DFT results

- V4AuC2S (space group P-6m2), (11-20) surface, 7.5 Å film: r2SCAN surface formation energy 2.25 J m-2
- rhombohedral ordered Cd₀.₂₅Hg₀.₇₅Te (space group R3m, no. 160), (112̄0)-oriented surface, d_slab = 4.6 Å: LDA (remark: doubtful: it includes the strain energy of another functional's geometry) surface formation energy 0.34 J m-2
- orthorhombic Ru₃TaTi₂ (space group Cmmm, no. 65), (010)-oriented surface, d_slab = 13.0 Å: PBEsol surface formation energy 2.59 J m-2
- Co3PtCu3 (space group R3m), (11-20) surface, 3.8 Å film: r2SCAN surface formation energy 2.01 J m-2
- rhombohedral Al₂CuAg₂ (space group R3̄m, no. 166), (101̄1)-oriented surface, d_slab = 4.9 Å: PBEsol (remark: doubtful: the reference from which the result counts may be unsound) surface formation energy 1.17 J m-2
- orthorhombic InAgS₂ (space group Pmn2₁, no. 31), (100)-oriented surface, d_slab = 10.3 Å: PBEsol+D3(BJ) (remark: doubtful: it includes the strain energy of another functional's geometry) surface formation energy 0.57 J m-2
- hexagonal AlNi₃Ta₂ (space group P6₃/mmc, no. 194), (101̄0)-oriented surface, d_slab = 8.4 Å: PBEsol surface formation energy 2.88 J m-2
- orthorhombic ZnHg₂S₃ (space group Cmc2₁, no. 36), (100)-oriented surface, d_slab = 12.1 Å: r2SCAN+D3(BJ) surface formation energy 0.37 J m-2
- tetragonal CuAu₂Sc₃ (space group P4/mmm, no. 123), (101)-oriented surface, d_slab = 12.6 Å: LDA (remark: doubtful: it includes the strain energy of another functional's geometry) surface formation energy 1.70 J m-2
- tetragonal MgNaSb (space group P4/nmm, no. 129), (100)-oriented surface, d_slab = 11.5 Å: r2SCAN surface formation energy 0.55 J m-2
- monoclinic Ni₃Ir₈ (space group C2/m, no. 12), (001)-oriented surface, d_slab = 9.3 Å: PBEsol surface formation energy 3.72 J m-2
- tetragonal AlCa₂Sr (space group P4mm, no. 99), (110)-oriented surface, d_slab = 10.9 Å: PBEsol surface formation energy 0.56 J m-2
- IrCo4Al5 (space group Cmmm), (100) surface, 8.1 Å film: HSE06 (remark: doubtful: it includes the strain energy of another functional's geometry) surface formation energy 2.42 J m-2
- trigonal Al₂AgAu₂Sr (space group P3̄m1, no. 164), (101̄0)-oriented surface, d_slab = 11.5 Å: r2SCAN surface formation energy 1.28 J m-2
- hcp Co (space group P63/mmc), (0001) surface, 6.0 Å film: LDA (VWN) (remark: doubtful: it includes the strain energy of another functional's geometry) surface formation energy 2.83 J m-2 [experiment: Co (β (HCP), P63/mmc): mean surface energy = 2.1 J/m²]
- trigonal Ni₄PdCo (space group P3m1, no. 156), (112̄0)-oriented surface, d_slab = 6.3 Å: SevenNet-0 (machine-learned potential) surface formation energy 1.78 J m-2